DFT results

Within BEEF-vdW, triclinic RbMgAsBrCl5 (#1) is found to have a mixing enthalpy with respect to P312 RbMgAsCl6 and P312 RbMgAsBr6 of -1.059 meV atom⁻¹.